Calculated properties

r2SCAN run on amorphous Ga-Zn mixed oxide with a molar Ga-to-Zn ratio of 2:1, O atom (bonded to 2 Ga and 1 Zn; 2.84 Å from the defect) at an O vacancy holding one H (charge -1; as H on metal; the missing O was bonded to 2 Ga and 1 Zn; nearest metals Ga at 1.7 Å, Zn at 2.0 Å, Ga at 2.5 Å, Zn at 3.0 Å and Ga at 3.1 Å) (remark: such values missed their lab check; a learned potential made the glass; metals trap two of the electrons) finished: ¹⁷O QCC (C_Q) = 5.62 MHz, ηQ = 0.32
r2SCAN run on amorphous Ga-Zn mixed oxide with a molar Ga-to-Zn ratio of 1:1, O atom (bonded to 2 Ga and 1 Zn; 3.45 Å from the defect) at an O vacancy (charge 0; the missing O was bonded to 3 Ga; nearest metals Ga at 1.6 Å, Ga at 1.7 Å, Ga at 2.4 Å, Zn at 3.0 Å and Zn at 3.4 Å) (remark: such values missed their lab check; a learned potential made the glass) finished: ¹⁷O QCC (C_Q) = 4.80 MHz, ηQ = 0.03
LAK on r2SCAN geometries run on a-InGaZnO (In:Ga:Zn = 3:2:1), O atom (bonded to 4 In at 2.09 to 2.40 Å), quenched, defect-free, sample ID 7 (remark: such values missed their lab check; a learned potential made the glass) finished: ¹⁷O QCC (C_Q) = -2.15 MHz
r2SCAN run on amorphous Ga-Zn mixed oxide with a molar Ga-to-Zn ratio of 1:5, O atom (bonded to 4 Zn; 2.72 Å from the defect) at interstitial H (charge -1; as a hydroxyl; nearest metals Zn at 2.3 Å, Zn at 2.3 Å, Zn at 2.4 Å, Zn at 2.6 Å and Zn at 2.9 Å) (remark: such values missed their lab check; a learned potential made the glass; it may ionize in a larger cell; metals trap two of the electrons, and in HSE06 such forms are almost never as stable as charge +1; includes a lasting rearrangement of the glass; the sign means little, as η is near 1) finished: ¹⁷O QCC (C_Q) = 1.74 MHz, ηQ = 0.98
LAK on r2SCAN geometries run on amorphous In-Zn oxide (In:Zn = 5:1), O atom (bonded to 4 In at 2.10 to 2.54 Å), defect-free, quenched sample 4 (remark: such values missed their lab check; a learned potential made the glass) finished: ¹⁷O QCC (C_Q) = -2.05 MHz
LAK on r2SCAN geometries run on a-InGaZnO (In:Ga:Zn = 1:2:1), O atom (bonded to 1 In, 1 Ga and 1 Zn; 2.83 Å from the defect) at an O vacancy holding two H (charge 0; as two H on metals; the missing O was bonded to 1 In, 1 Ga and 1 Zn; nearest metals Zn at 1.8 Å, Ga at 2.1 Å, In at 2.6 Å, Ga at 3.1 Å and Ga at 3.2 Å) (remark: such values missed their lab check; a learned potential made the glass) finished: ¹⁷O QCC (C_Q) = 5.49 MHz
LAK on r2SCAN geometries run on amorphous In-Ga mixed oxide with a molar In-to-Ga ratio of 2:1, O atom (bonded to 2 In and 1 Ga; to 1 In and 2 Ga without the defect; 2.35 Å from the defect) at an O vacancy (charge +2; the missing O was bonded to 3 In and 1 Ga; nearest metals Ga at 1.8 Å, In at 2.1 Å, In at 2.1 Å, In at 2.6 Å and Ga at 3.8 Å) (remark: such values missed their lab check; a learned potential made the glass; includes a lasting rearrangement of the glass) finished: ¹⁷O QCC (C_Q) = 3.34 MHz
LAK on r2SCAN geometries run on amorphous Ga-Zn mixed oxide with a molar Ga-to-Zn ratio of 5:1, O atom (bonded to 2 Ga and 1 Zn at 1.82 to 2.03 Å), quenched, defect-free, sample ID 4 (remark: such values missed their lab check; a learned potential made the glass) finished: ¹⁷O QCC (C_Q) = 3.96 MHz
r2SCAN with semicore states run on amorphous In-Ga mixed oxide with a molar In-to-Ga ratio of 1:5, O atom (bonded to 2 In and 2 Ga at 1.91 to 2.41 Å), quenched, defect-free, sample ID 4 (remark: such values missed their lab check; a learned potential made the glass; the sign means little, as η is near 1) finished: ¹⁷O QCC (C_Q) = -1.87 MHz
LAK on r2SCAN geometries run on amorphous In-Zn oxide (In:Zn = 1:2), O atom (bonded to 1 In and 2 Zn; 2.87 Å from the defect) at an O vacancy holding one H (charge -1; as H on metal; the missing O was bonded to 2 In and 2 Zn; nearest metals In at 1.9 Å, Zn at 2.1 Å, Zn at 2.1 Å, In at 2.2 Å and Zn at 3.5 Å) (remark: such values missed their lab check; a learned potential made the glass; it may ionize in a larger cell; metals trap two of the electrons, and in HSE06 such forms are almost never as stable as charge +1) finished: ¹⁷O QCC (C_Q) = 4.21 MHz
LAK on r2SCAN geometries run on a-InGaZnO (In:Ga:Zn = 1:4:1), O atom (bonded to 1 In, 1 Ga and 1 Zn at 1.84 to 2.08 Å), quenched, defect-free, sample ID 3 (remark: such values missed their lab check; a learned potential made the glass) finished: ¹⁷O QCC (C_Q) = 4.24 MHz
r2SCAN run on amorphous In-Ga mixed oxide with a molar In-to-Ga ratio of 3:1, O atom (bonded to 4 In; 3.80 Å from the defect) at interstitial H (charge -1; as a hydroxyl; nearest metals In at 2.6 Å, In at 2.6 Å, In at 2.7 Å, In at 2.7 Å and In at 3.1 Å) (remark: such values missed their lab check; a learned potential made the glass; metals trap two of the electrons, and in HSE06 such forms are almost never as stable as charge +1; includes a lasting rearrangement of the glass) finished: ¹⁷O QCC (C_Q) = -1.76 MHz, ηQ = 0.08
LAK on r2SCAN geometries run on a-InGaZnO (In:Ga:Zn = 2:1:3), O atom (bonded to 1 In and 3 Zn; 3.22 Å from the defect) at interstitial H (charge -1; as H on metal; nearest metals Zn at 1.7 Å, Zn at 1.7 Å, Zn at 2.6 Å, Zn at 2.7 Å and Zn at 3.0 Å) (remark: such values missed their lab check; a learned potential made the glass; usually not the lowest form at this charge; includes a lasting rearrangement of the glass) finished: ¹⁷O QCC (C_Q) = -1.22 MHz
r2SCAN with semicore states run on a-InGaZnO (In:Ga:Zn = 2:3:1), O atom (bonded to 2 In and 1 Ga at 1.83 to 2.17 Å), quenched, defect-free, sample ID 5 (remark: such values missed their lab check; a learned potential made the glass) finished: ¹⁷O QCC (C_Q) = 5.33 MHz
HSE06 on r2SCAN geometries run on a-InGaZnO (In:Ga:Zn = 1:3:6), O atom (of a hydroxyl; neighbours Zn at 2.01 Å (which has 4 O), Zn at 2.01 Å (4 O), Ga at 2.03 Å (5 O); H at 0.997 Å; 1.0 Å from the defect) at interstitial H (charge +1; as a hydroxyl; nearest metals Zn at 2.3 Å, Zn at 2.4 Å, Ga at 2.5 Å, Zn at 2.6 Å and Ga at 2.7 Å) (remark: such values missed their lab check; a learned potential made the glass) finished: ¹⁷O QCC (C_Q) = -4.17 MHz, ηQ = 0.48
HSE06 on r2SCAN geometries run on a-InGaZnO4 model prepared by cooling at 3 K/ps, O atom (of a hydroxyl; neighbours Ga at 1.84 Å (which has 4 O), Zn at 2.02 Å (5 O); H at 0.983 Å; 0.98 Å from the defect) at interstitial H (charge +1; as a hydroxyl; nearest metals Ga at 2.4 Å, Zn at 2.5 Å, In at 2.9 Å, Zn at 3.0 Å and Ga at 3.3 Å) (remark: such values missed their lab check; a learned potential made the glass) finished: ¹⁷O QCC (C_Q) = 7.55 MHz, ηQ = 0.58